First-principles data

When TiCl4 adsorbed on a full inhibitor layer of bis(dimethylamino)dimethylsilane (bound by SiMe2(NMe2)2 → SiC6H17N2* + ½ H2; 1.9 per nm²), less one molecule per cell, on clean Ru(0001) surface (A = 1.57 nm², P = 10 Pa) is calculated with transition-state theory on optB88-vdW//r²SCAN+rVV10 (remark: not checked against measurements; with estimated vibrations), the log10 θeq of the intact molecule at 250 °C, neglecting reactions is 0.0.
When MoOCl4 adsorbed on a full inhibitor layer of acetylacetone (enol) (bound by Hacac → C5H7O2* + ½ H2; 2.7 per nm²), less one molecule per cell, on clean W(110) surface (A = 1.48 nm², P = 10 Pa) is calculated with transition-state theory on rev-vdW-DF2//r²SCAN+rVV10 (remark: not checked against measurements; with estimated vibrations), the log10 θeq of the intact molecule at 400 °C, neglecting reactions is 0.0.
When bis(ethylcyclopentadienyl)ruthenium adsorbed on a full inhibitor layer of (dimethylamino)trimethylsilane (bound by SiMe3(NMe2) + H* → SiC3H9* + C2H7N; 0.7 per nm²) on methylated amorphous SiO2 (a model of SiOCH), with 2.8 Si-CH3 and 1.4 OH per nm² (1.45 nm² cell, gas at 10 Pa) is calculated with transition-state theory on HSE06-D3(BJ)//r²SCAN+rVV10 (remark: not checked against measurements; one patch of a glass that a learned potential made; the slab may have a lower form; with estimated vibrations), the log10 θeq of the intact molecule at 250 °C, neglecting reactions is -7.3.
We ran transition-state theory on ωB97M-V//r²SCAN+rVV10 on HfCl4 adsorbed on a full inhibitor layer of butylphosphonic acid (bound by BuPO3H2 + OH* → PC4H10O3* + H2O; 3.3 per nm²) on amorphous HfO2 with 6.7×10¹⁴ OH/cm² (A = 1.19 nm², P = 10 Pa) (remark: not checked against measurements; it binds more strongly between the inhibitors; one patch of a glass that a learned potential made; rates may be too high at low temperature; with estimated vibrations) and found that its log10 θeq of the intact molecule at 250 °C, neglecting reactions is 0.0.
When tricarbonyl(cycloheptatriene)molybdenum adsorbed on amorphous Si3N4 surface with 4.3 NH2 nm⁻² and 4.3 NH nm⁻² (A = 1.16 nm², P = 10 Pa) is calculated with transition-state theory on HSE06-D3(BJ)//r²SCAN+rVV10 (remark: not checked against measurements; one patch of a glass that a learned potential made; the slab has a lower form), the log10 θeq of the intact molecule at 250 °C, neglecting reactions is -4.8.
When W(CO)6 adsorbed on a full inhibitor layer of aniline (bound by aniline + OH* → C6H6N* + H2O; 4.5 per nm²) on amorphous Al2O3 with 7.2 OH per nm² (1.11 nm² cell, gas at 10 Pa) is calculated with transition-state theory on optB88-vdW//r²SCAN+rVV10 (remark: not checked against measurements; one patch of a glass that a learned potential made; the slab has a lower form; with estimated vibrations), the log10 θeq of the intact molecule at 250 °C, neglecting reactions is -8.9.
We ran transition-state theory on r²SCAN+rVV10 on HfCl4 adsorbed on a full inhibitor layer of butanal (bound by butanal → C4H7O* + ½ H2; 5.6 per nm²) on TiN (100), bare (A = 1.78 nm², P = 10 Pa) (remark: not checked against measurements; with estimated vibrations) and found that its log10 θeq of the intact molecule at 250 °C, neglecting reactions is -9.6.
We ran transition-state theory on rev-vdW-DF2//r²SCAN+rVV10 on MoO2Br2 adsorbed on a full inhibitor layer of acetylacetone (enol) (bound by Hacac → C5H7O2* + ½ H2; 3.3 per nm²) on clean Mo(110) surface (A = 1.54 nm², P = 10 Pa) (remark: not checked against measurements; it binds more strongly between the inhibitors; rates may be too high at low temperature; the adsorbed precursor is ionized, so this holds only at about one per cell; with estimated vibrations) and found that its log10 θeq of the intact molecule at 400 °C, neglecting reactions is -8.7.